Simulation summary

rVV10 gives C6H6ClN (space group P21/m) a computed band gap of 3.69 eV. hybrid DFT (HSE06) predicts that Cu₂SnP₂ (space group P-3m1, trigonal) has a computed band gap of 0.00 eV. DFT (r2SCAN) predicts that Pt5Cu (space group P-62m) (+5.4% shear strain between [0001] and [1-100]) has a computed band gap of 0.00 eV. DFT-PBEsol predicts that Mg₄NiO₅ (space group C2/m, monoclinic) (up-up-down spin configuration) has a computed band gap of 1.43 eV.